an O vacancy near the interface of amorphous ZrO2 on amorphous SiO2, 5.4 Å into the amorphous SiO2 from interface 1, total charge 0, reaction: Si-Si + H2 → Si-H + H-Si
functional: r²SCAN+rVV10
remark: one path at one site in one model; may include a change elsewhere in the stack; not checked against measurements
relative energy of the initial state (zero: separated neutral site and H₂ gas molecule): 0.29 eV
saddle-point energy relative to the neutral site and H₂ at infinite separation: 2.68 eV
final-state energy relative to the isolated neutral site and gas-phase H₂: 0.38 eV

CoSi (space group P2₁3, cubic), randomly placed Si atoms on Co sites, concentration 24% on the cobalt sublattice, 12.0 per 100 sites overall
functional: LDA on PBEsol geometries
remark: the lattice partly rebuilt itself on relaxing; a cell changed shape, which a film might not allow; not fully relaxed
electronic density of states at the Fermi energy, N(EF): 0.41 states/(eV atom)

polar o-phase (Pca21) HfO₂ (011) film with 8 layers of metal ions and vacuum on both sides, ε_biaxial = -3%, bare slab, polar axis ∥ [001]
functional: r²SCAN+rVV10
remark: not checked against measurements; includes the effect of the field from its faces' net charge; it may have no barrier to the lower form; only metastable
surface excess stress per side of the slab, parallel to the 5.07 Å cell axis (negative if compressive): 0.64 N/m
excess stress per surface transverse to the 5.07 Å cell edge (positive values tensile): 5.50 N/m
magnitude of the excess stress σxy per face (x along the 5.07 Å cell edge): 0.85 N/m

NiAs-type RhBi (space group P63/mmc), r2SCAN structure
functional: r2SCAN meta-GGA
remark: the lattice has imaginary phonons at 295 K in one or more functionals
specific Sharvin conductance, (0001) plane: 0.744 ×10¹⁵ S/m²
specific Sharvin conductance, (101̄0) plane: 0.869 ×10¹⁵ S/m²
specific Sharvin conductance, (112̄0) plane: 0.856 ×10¹⁵ S/m²
specific Sharvin conductance, (101̄1) plane: 0.808 ×10¹⁵ S/m²

isolated system of one neutral phosphorus atom and one neutral antimony atom, lowest-energy state found, zero impact parameter, as a function of c.m. collision energy
functional: scalar-relativistic CCSD(T)
remark: not checked against measurements
distance of closest approach at 1 eV: 1.766 angstrom
distance of closest approach at 3 eV: 1.702 angstrom
distance of closest approach at 10 eV: 1.559 angstrom
distance of closest approach at 30 eV: 1.348 angstrom
distance of closest approach at 100 eV: 1.055 angstrom
distance of closest approach at 300 eV: 0.806 angstrom

thermal ALD of Ir on Ir(111) from Ir(EtCp)(CO)2, then NH3, doses: 10 Pa for 2 s then 100 Pa for 10 s, with 5 s purges
functional: a mean-field microkinetic model on rev-vdW-DF2 (worse than guessing on published processes)
remark: this model missed its lab check; the precursor already loosens a ligand as it lands; the model has no sink for the precursor's carbon, so any that stays limits growth; no growth of Ir, with solid C favoured; that may be false, as this functional puts deposition too far uphill
net Ir growth per cycle at 100 °C: 0.00 atoms/nm²
net Ir growth per cycle at 200 °C: 0.062 atoms/nm²

fluorine interstitial in low-density a-InGaZnO₄ with a density of 5.24 g cm⁻³, Fermi level at the conduction band edge, relative to ½F₂
functional: HISS
remark: a learned potential made the glass; not checked against measurements
standard deviation of the formation energy over sites, charge state -1: 0.25 eV

bare Ru(0001), reaction HexSH → C6H13S* + H* (by C-H scission; HexSH = hexanethiol), 1.01 nm² cell
functional: r²SCAN+rVV10
remark: not checked against measurements
reaction energy to the adsorbed products relative to the separated reactants (annealed surface): -2.64 eV

Cl atom loss from gaseous LaHCl₂ to form LaHCl
functional: B2GP-PLYP-D3(BJ)//ωB97X-D3(BJ)
remark: not checked against measurements
BDE at 0 K: 5.29 eV

aqueous half-reaction [Cu(C2O4)2(H2O)]²⁻ + e⁻ ⇌ [Cu(C2O4)2]³⁻ + H2O, ligand, in any protonation state: oxalate
functional: ωB97M-V/SMD//B3LYP-D4 with 12 explicit outer waters
remark: the method's mean absolute error on like measurements is 0.19 V
E°_red (vs. SHE): -0.43 V

amorphous oxide of In and Zn in the atomic ratio 1:5, H atom (neighbours Zn at 1.64 Å (which has 3 O), Zn at 1.71 Å (3 O); nearest O at 2.54 and 2.58 Å) at interstitial H (charge -1; as H on metal; nearest metals Zn at 1.6 Å, Zn at 1.7 Å, Zn at 2.4 Å, Zn at 2.6 Å and Zn at 3.1 Å)
functional: LAK on r²SCAN geometries
remark: such values missed their lab check, which had only other elements; a learned potential made the glass; usually not the lowest form at this charge
C_Q(²H): 0.079 MHz
η (EFG): 0.10

beta-Ga₂O₃ (space group C2/m, monoclinic), Na_{Ga}, charge -1, spin 1/2, on the Ga site with 6 O at a mean 2.00 Å, about C1 symmetry, nucleus: Ga with 6 O at 1.94 to 2.05 Å, 2.05 Å from the atom with the most spin
functional: DD-PBE0 on HSE06 geometries
e²qQ/h for ⁶⁹Ga: 18.3 MHz
spin-up minus spin-down electron count in the atom's Voronoi cell: -0.005 electrons

I loss from SiI₂N(CH₃)₂* to give SiIN(CH₃)₂* and I* on the Si-terminated (210) facet of TiSi (axis convention b < c < a)
functional: harmonic transition-state theory on r²SCAN+rVV10//rev-vdW-DF2
remark: the same calculation in rev-vdW-DF2 missed its lab check on barriers
log10 of the rate constant of the forward reaction in s⁻¹ at 200 °C: 11.9
log10 of the rate constant of the forward reaction in s⁻¹ at 300 °C: 11.9
log10 of the rate constant of the forward reaction in s⁻¹ at 400 °C: 12.0
base-10 logarithm of the per-site reverse rate constant in s⁻¹ at 300 °C and unit coverages: 10.7

Cl in place of O in a stack of (010) monoclinic HfO₂ between (111) Pt electrodes, d = 2.1 Å from the electrode's outermost plane, interface 1, 2 Hf + 1 Pt coordination, 9.4×10¹³ cm^-2
functional: LAK
remark: one site in one model; run without spin; only its sign was checked against measurements
electron barrier shift (positive for an increase in effective work function): -0.24 eV

free-standing θ-Al₂O₃(100) slab (C2/m) with 6 cation layers, indexed using lattice parameters 11.8, 2.9 and 5.6 Å, 2×1 simulation cell, 1 H₂O per 33 Å² added to each of the two surfaces
functional: r²SCAN+rVV10
remark: not checked against measurements
⟨dM–O⟩ for surface μ_3-O: 1.88 angstrom
avg. Bader charge of surface O (CN = 3): -1.66 e
average metal–H₂O bond length of surface μ_1-H₂O: 2.06 angstrom
average Bader charge of surface H₂O bonded to 1 cation: -0.01 e

Sn at the Σ5 (310)[001] symmetric tilt grain boundary in bcc Mo, one solute atom per 0.78 nm²
functional: r2SCAN meta-GGA
remark: not checked against measurements
E(solute at its most stable site on either fracture surface) − E(solute on a substitutional site in bulk Mo): -2.88 eV